Computed values

At the HSE06 level, an added F atom (bonded to 2 In at 2.10 to 2.17 Å with an angle of 175°; 1.3 Å into the amorphous InGaZnO4 from the interface) at an O vacancy with added 2 F (charge 0; 1.3 Å into the amorphous InGaZnO4 from the interface) in a stack of amorphous SiO$_2$/amorphous InGaZnO$_4$ heterostructure (remark: one small model of the interface) shows a ground-state IAO charge of F of -0.53 e. At the LAK on r2SCAN geometries level, a Ga atom (bonded to 5 O at 1.83 to 2.08 Å) in amorphous In-Ga-Zn oxide (In:Ga:Zn = 4:2:3) (defect-free, quenched sample 6) (remark: such values missed their lab check; a learned potential made the glass) shows a ⁷¹Ga quadrupole coupling constant (C_Q) of -13.5 MHz. At the PBEsol on r2SCAN geometries level, rhodium impurity atoms dissolved in scandium trialuminide (Al$_3$Sc) (Pm$\bar{3}$m, cubic) (rich conditions defined by equilibrium with the elemental solids or by vacancy formation energies falling to zero, other intermetallic or compound phases disregarded) (remark: the same calculation in r2SCAN missed its lab check) shows an activation energy for Al-vacancy-mediated diffusion at equilibrium under Al-rich conditions, referenced to the most stable site of 3.35 eV and an equilibrium activation energy Q for diffusion via Al vacancies in the Sc-rich limit, measured from its lowest-energy site of 2.72 eV. At the PBEsol on rescaled r2SCAN geometries level, (111) cleavage of cadmium telluride (CdTe) (F$\bar{4}$3m, cubic) (stepped cleavage, 9.27 × 9.27 Å surface cell, γ = 60°) (remark: not checked against measurements; may be of another magnetic state; may depend on the slab's thickness) shows a relaxed cleavage energy (sum over both faces, most stable structure found in r2SCAN) of 0.748 J m⁻². At the optB88-vdW//rev-vdW-DF2 level, the surface reaction HCHO* → CH$_2$* + O* on the Si-terminated IrSi(011) surface (axes b < a < c) (remark: not checked against measurements) shows a reaction energy at infinite separation of the adsorbed species of 0.41 eV. According to LAK on r2SCAN geometries, an In atom (bonded to 5 O; 3.98 Å from the defect) (the lower in coupling of 2 such) at an O vacancy (charge 0; the missing O was bonded to 2 In and 1 Ga; nearest metals In at 1.6 Å, In at 1.8 Å, Ga at 2.8 Å, In at 3.2 Å and In at 3.9 Å) in a-InGaZnO (In:Ga:Zn = 4:1:1) (remark: such values missed their lab check, which had only other elements; a learned potential made the glass; includes a lasting rearrangement of the glass; the sign means little, as η is near 1) has a ¹¹⁵In NQCC (C_Q) of -308 MHz. At the ωB97M-V/SMD//B3LYP-D4 level, the aqueous cleavage of the B-N bond of B(OH)2-NHBH2 (a cluster model of boron nitride) by F⁻ (associative attack at 1 molar etchant, with 3 more water molecules included explicitly) (remark: this method missed its lab check) shows a ΔG(separated reactants → reactant complex) at 25 °C of 24.7 kJ/mol, a Gibbs free energy of the first transition state (B-F bond formation) relative to the separated reactants at 25 °C of 50.5 kJ/mol, a Gibbs free energy of the intermediate (adduct) relative to the separated reactants at 25 °C of 27.3 kJ/mol, a Gibbs energy of the B–N cleavage/H-transfer transition state TS2 at 25 °C relative to the reactants at infinite separation of 114.4 kJ/mol and a G(product complex) − G(separated reactants) at 25 °C of -9.7 kJ/mol. According to r2SCAN, O interstitial near the amorphous Al$_2$O$_3$/amorphous InGaZnO$_4$ interface (0.8 Å into the amorphous InGaZnO4 from interface 1, bonded to 1 O at charge +2, bonded to 1 Al + 1 Ga + 1 Zn at charge -2, Fermi level at the VBM of amorphous InGaZnO4, against O2 molecules) (remark: one site in one model; not checked against measurements) has a formation energy for a defect charge of +2 of -0.21 eV, a formation energy for a defect charge of +1 of 0.06 eV and a formation energy for a defect charge of 0 of 0.78 eV. According to B2GP-PLYP-D3(BJ)//ωB97X-D3(BJ), the gas-phase dissociative ionization e⁻ + RhCp(C2H4)2 → Rh(C2H4)2⁺ + Cp + 2 e⁻ (remark: not checked against measurements; a ground state's spin is unsure) has an E$_{th}$ (thermochemical, 0 K) of 10.67 eV. According to ωB97M-V//r2SCAN+rVV10, the reaction O-H* + HfI4 → O-HfI3* + HI on a-Al$_2$O$_3$ with an OH site density of 7.2 sites/nm² (1.11 nm² supercell) (remark: r2SCAN+rVV10 missed its lab check on barriers; a higher saddle may lie on the way; a lower path may exist; includes a surface proton's move; one patch of a glass that a learned potential made; other bonds change too; the slab has a lower form) has a ΔE‡ (from the adsorbed state) of 1.15 eV. At the r2SCAN level, the asymmetric 27.8° grain boundary (2 -8 7)/(-10 4 1) (Σ13) in L12 Ni3Si (remark: may depend on the cell's size) shows a maximum interstitial hole radius, hole centre to nearest atom centre of 1.91 Å. According to optB88-vdW//rev-vdW-DF2, the surface reaction CCHCH(O)CCC_ads → CCCCHO_ads + CHC_ads over Mo(110) (remark: not checked against measurements) has a reaction energy at infinite separation of the adsorbed species of -1.01 eV.